compound & space group & system & functional & result \\
\hline
Ba$_{9}$In$_{3}$O$_{2}$ & P$\bar{3}$m1 & - & r2SCAN meta-GGA & volume 37 Å^3/atom \\
Ti3GeC & Cmcm & (130) surface & r2SCAN meta-GGA & surface energy γ 1.9 J m-2 \\